DFT results

## antifluorite Li2S (Fm-3m)
the RPA on formation and cohesion (on r²SCAN's orbitals) results
random-phase-approximation (RPA) formation energy: -1.55 eV atom⁻¹
RPA atomization energy per atom: 3.41 eV atom⁻¹
experiment: formation enthalpy = -441.4 kJ/mol (298.15 K), cohesive energy = 3.59 eV per atom (heats of formation)

## CuIrO₂ (R3̄m, #166)
the RPA on formation and cohesion (on r²SCAN's orbitals) results
random-phase-approximation (RPA) formation energy: -0.57 eV atom⁻¹
RPA atomization energy per atom: 4.42 eV atom⁻¹

## ScNi₂B₂C (I4/mmm, #139)
the RPA on formation and cohesion (on r²SCAN's orbitals) results
random-phase-approximation (RPA) formation energy: -0.46 eV atom⁻¹
RPA atomization energy per atom: 5.58 eV atom⁻¹

## LaY₂AlO₆ (Cmc2₁, #36)
the RPA on formation and cohesion (on r²SCAN's orbitals) results
random-phase-approximation (RPA) formation energy: -3.72 eV atom⁻¹

## BaClF₅ (P2₁/m, #11)
the RPA on formation and cohesion (on r²SCAN's orbitals) results
random-phase-approximation (RPA) formation energy: -2.01 eV atom⁻¹
RPA atomization energy per atom: 2.95 eV atom⁻¹

## CaPtTl2 (Cmcm)
the RPA on formation and cohesion (on r²SCAN's orbitals) results
random-phase-approximation (RPA) formation energy: -0.45 eV atom⁻¹
RPA atomization energy per atom: 3.34 eV atom⁻¹

## Pd₄In₃Ge (Im3̄m, #229)
the RPA on formation and cohesion (on r²SCAN's orbitals) results
remark: from fcc In
random-phase-approximation (RPA) formation energy: -0.48 eV atom⁻¹

## BeAs2O6 (C2)
the RPA on formation and cohesion (on r²SCAN's orbitals) results
random-phase-approximation (RPA) formation energy: -1.75 eV atom⁻¹
RPA atomization energy per atom: 4.37 eV atom⁻¹

## Ba2LaTaO6 (P21/c)
the RPA on formation and cohesion (on r²SCAN's orbitals) results
random-phase-approximation (RPA) formation energy: -3.35 eV atom⁻¹

## MgAl₂SiC₃ (Pnma, #62)
the RPA on formation and cohesion (on r²SCAN's orbitals) results
random-phase-approximation (RPA) formation energy: -0.24 eV atom⁻¹
RPA atomization energy per atom: 5.04 eV atom⁻¹

## LiBeSbO₄ (Pnma, #62)
the RPA on formation and cohesion (on r²SCAN's orbitals) results
random-phase-approximation (RPA) formation energy: -2.19 eV atom⁻¹
RPA atomization energy per atom: 4.65 eV atom⁻¹

## LiBe3AlC2H2 (P63mc)
the RPA on formation and cohesion (on r²SCAN's orbitals) results
random-phase-approximation (RPA) formation energy: -0.29 eV atom⁻¹
RPA atomization energy per atom: 3.97 eV atom⁻¹

## Ni2C (Pnnm)
the RPA on formation and cohesion (on r²SCAN's orbitals) results
random-phase-approximation (RPA) formation energy: 0.24 eV atom⁻¹
RPA atomization energy per atom: 4.97 eV atom⁻¹

## Be₂AsN₃ (Cmc2₁, #36)
the RPA on formation and cohesion (on r²SCAN's orbitals) results
random-phase-approximation (RPA) formation energy: -0.70 eV atom⁻¹
RPA atomization energy per atom: 4.62 eV atom⁻¹

## LaMgGaTe₄ (I222, #23)
the RPA on formation and cohesion (on r²SCAN's orbitals) results
random-phase-approximation (RPA) formation energy: -1.02 eV atom⁻¹

## tetragonal Cu₂S
the RPA on formation and cohesion (on r²SCAN's orbitals) results
random-phase-approximation (RPA) formation energy: -0.24 eV atom⁻¹
RPA atomization energy per atom: 3.32 eV atom⁻¹
experiment: Cu2S (phase not stated): formation enthalpy = -79.5 kJ/mol, cohesive energy = 3.55 eV per atom (heats of formation)